In$_{6}$NP$_{4}$As (P3m1); PET-OMat-S (machine-learned potential); E$_{f}$ -0.1 eV per atom
Ca2Rh3P (R-3m); r²SCAN; E$_{f}$ -0.8 eV per atom